## Mg$_{2}$MoRe$_{2}$O$_{12}$ [#60], no spin
r²SCAN results
computed band gap: 3.49 eV

## Y8Pt8O27 [C2]
r²SCAN results
computed band gap: 1.23 eV

## chalcopyrite ZnGeSb$_{2}$
HSE06+D3 results
computed band gap: 0.75 eV

## PdRe$_{2}$O$_{8}$ [#81]
HSE results
computed band gap: 3.25 eV

## ordered Sn$_{0.875}$Ge$_{0.125}$O$_{2}$ [#71]
G0W0 with spin-orbit coupling results
computed band gap: 3.33 eV

## TlAu3Ga2O6 [P63/mcm]
HSE results
computed band gap: 0.33 eV

## La3Ga3Al2SnO14 [P321]
r²SCAN results
computed band gap: 4.49 eV

## Ti$_{3}$B$_{2}$C [#63]
r2SCAN+D4 results
computed band gap: 0.00 eV

## Ca$_{3}$Mg$_{6}$Si$_{5}$ [#176]
HSE results
computed band gap: 0.55 eV

## Ag$_{2}$BeSiO$_{4}$ [#20]
HSE results
computed band gap: 2.70 eV

## NaGeSi2As3 [P63]
HSE results
computed band gap: 0.52 eV

## F17K3Pb5Th [P1]
r²SCAN results
computed band gap: 4.52 eV

## Rb2HgZn2GeTe6 [C2/c]
HSE results
computed band gap: 0.97 eV

## Ag$_{4}$Mn$_{3}$O$_{8}$ [#155]
r2SCAN+U results
computed band gap: 0.97 eV

## ScAg$_{3}$ [#139]
r²SCAN results
computed band gap: 0.00 eV

## CeSn$_{7}$O$_{16}$ [#69]
HSE results
computed band gap: 3.23 eV